thermal ALD, Cu(hfac)2 → SiH(CH3)3, Cu on Cu(111), doses: 10 Pa for 2 s then 100 Pa for 10 s, with 5 s purges, hfac: hexafluoroacetylacetonate / a mean-field microkinetic model on optB88-vdW//rev-vdW-DF2 (worse than guessing on published processes) (remark: this model missed its lab check; the precursor already loosens a ligand as it lands; the model has no sink for the precursor's carbon, so any that stays limits growth; no growth of Cu, with solid C favoured; that may be false, as this functional puts deposition too far uphill) / net Cu growth per cycle (300 °C) 0.00 atoms/nm² / net Cu growth per cycle (400 °C) 0.00 atoms/nm²